DFT results

| crystal | symmetry | system | theory | result |
|---|---|---|---|---|
| cubic Ir6ZrHfB | F-43m | -1.5% isotropic strain within the (001) plane | SevenNet-0 (machine-learned potential) | energy relative to the unstrained cell 7.384 meV/atom; mean in-plane stress, positive in tension -5.506 GPa |
| trigonal GaTlSSe | P3m1 | uniaxial strain ∥ [1-100]: +0.75% | rev-vdW-DF2 | energy relative to the unstrained cell 0.178 meV/atom; uniaxial stress, positive in tension 0.392 GPa |
| Bi2Sb2STe5 | P2/m | +1.5% biaxial strain in the (001) plane, other dimensions held | r2SCAN+D3(BJ) | energy relative to the unstrained cell 4.013 meV/atom; mean in-plane stress, positive in tension 1.301 GPa |
| orthorhombic Ni5V | Cmmm | uniaxial strain ∥ [001]: +1.5% | SevenNet-0 (machine-learned potential) | energy relative to the unstrained cell 0.946 meV/atom; uniaxial stress, positive in tension 1.862 GPa |
| trigonal ordered Cd0.5Hg0.5S0.5Se0.5 | P3m1 | -1.6% isotropic strain within the (0001) plane | PBEsol+D3(BJ) | energy relative to the unstrained cell 3.269 meV/atom; mean in-plane stress, positive in tension -1.236 GPa |
| monoclinic MgNa4Si2Se6 | C2 | -3% uniaxial deformation along [100], cell otherwise fixed | r2SCAN | energy relative to the unstrained cell 4.850 meV/atom; uniaxial stress, positive in tension -2.260 GPa |
| hafnium indium carbide MAX phase | P6_3/mmc | uniaxial strain ∥ [1-100]: -2% | MACE-MPA-0 (machine-learned potential) | energy relative to the unstrained cell 5.101 meV/atom; uniaxial stress, positive in tension -4.676 GPa |
| cubic Ni5CoS8 | F-43m | uniaxial strain ∥ [110]: +0.8% | PET-MAD-S 1.6 (machine-learned potential) | energy relative to the unstrained cell 0.443 meV/atom; uniaxial stress, positive in tension 1.186 GPa |
| monoclinic HfCa3Sr3O8 | C2/m | uniaxial strain ∥ [001]: +1% | PBEsol | energy relative to the unstrained cell 0.642 meV/atom; uniaxial stress, positive in tension 1.480 GPa |
| triclinic C8H7BrO2 | P-1 | -1% isotropic strain within the (001) plane | r2SCAN+D3(BJ) | energy relative to the unstrained cell 0.122 meV/atom; mean in-plane stress, positive in tension -0.218 GPa |
| tetragonal Ge2SiN4 | I-42d | uniaxial strain ∥ [001]: +2% | PET-OMAD-S (machine-learned potential) | energy relative to the unstrained cell 2.269 meV/atom; uniaxial stress, positive in tension 3.488 GPa |
| rhombohedral In4HgSb4Se | R3m | uniaxial strain ∥ [11-20]: +0.8% | SOGGA | energy relative to the unstrained cell 0.265 meV/atom; uniaxial stress, positive in tension 0.367 GPa |
| Ga5Al2P3Sb4 | R3m | +1% biaxial strain in the (0001) plane | MACE-MPA-0 (machine-learned potential) | energy relative to the unstrained cell 1.929 meV/atom; mean in-plane stress, positive in tension 1.191 GPa |
| rhombohedral stannic sulfide | R-3m | uniaxial strain ∥ [1-100]: +2.4% | SevenNet-0+D3(BJ) (machine-learned potential) | energy relative to the unstrained cell 3.507 meV/atom; uniaxial stress, positive in tension 2.059 GPa |
| trigonal ZnHgCd4Te6 | P3m1 | uniaxial strain ∥ [0001]: +2% | r2SCAN | energy relative to the unstrained cell 2.454 meV/atom; uniaxial stress, positive in tension 1.212 GPa |
| tetragonal CuRu2Ti3 | P4/mmm | +2.4% uniaxial deformation along [001], cell otherwise fixed | PET-MAD-S 1.6 (machine-learned potential) | energy relative to the unstrained cell 4.748 meV/atom; uniaxial stress, positive in tension 4.289 GPa |